According to PBE, the (100) surface plane of Cd5 S1 Se4 (Imm2, #44) (slab thickness = 4.3 Å) has a specific surface energy of 0.23 J m-2.
At the PET-OMat-S (machine-learned potential) level, Al4 Bi3 Ni8 Sb1 (Cm, #8) shows a G_VRH of 38.70 GPa, a polycrystalline Young's modulus (Hill) of 104.0 GPa, a highest zone-center phonon frequency of the computed cell of 318.0 cm^-1 and a formation energy referenced to the Pmn21 phases of Ni2AlBi and Ni2AlSb of 10.48 meV atom⁻¹.
At the PET-OMat-S (machine-learned potential) level, the (11-20) surface plane of molybdenum mononitride (P63/mmc, #194) (slab thickness = 4.2 Å) shows a specific surface energy of 2.14 J m-2.
According to revPBE, a neutral Te vacancy (site 3 of 3) in a sheet of Ga2TeSe (36-atom cell, from the pure elements) (remark: doubtful: it includes the strain energy of another functional's geometry) has a formation energy of 1.99 eV.
According to PBEsol, the (10-10) surface plane of Al1 As6 Ga3 In2 (P31m, #157) (slab thickness = 18.4 Å) has a specific surface energy of 0.54 J m-2.
According to r²SCAN, neutral V_{Ba} (6-fold site) in barium manganate(V) (R-3m, #166) (26-site supercell) has a mean radial displacement of the defect's first coordination shell (positive outward) of 0.104 angstrom and a maximum change in position of a host atom of 0.153 angstrom.
According to PBEsol, neutral V_{Hf} in Ge1 Hf2 (I4/mcm, #140) (24-site supercell) has an average DOS within approximately ±0.4 eV of the Fermi level of 0.648 states/eV per atom.
At the LDA level, Pt4 S3 Se5 (P3m1, #156) (remark: doubtful) shows an average DOS within approximately ±0.4 eV of the Fermi level of 0.234 states/eV per atom.
According to PET-OMAD-S+D3(BJ) (machine-learned potential), a 2D form of Se1 Te1 W1 (P63mc, #186) (3-layer stack) has a cleaving energy of 1.07 J m-2.
At the PBE+D3(BJ) level, As_{Se} in Hf3 S4 Se2 (P-3m1, #164) (sublattice concentration 1/8) (remark: doubtful: the moment doesn't fit the electron count, so bands are partly filled on this k-mesh) shows a net μ_spin per cell of 0.542 μ_B and a largest local magnetic moment (spin contribution) of 0.127 μ_B.
According to PBEsol, the (100) surface plane of Hf4 N3 (I4/mmm, #139) (slab thickness = 4.5 Å) has a specific surface energy of 1.80 J m-2.
According to LDA (VWN), titanium monoboride (Pnma, #62) has an average DOS within approximately ±0.2 eV of the Fermi level of 0.508 states/eV per atom.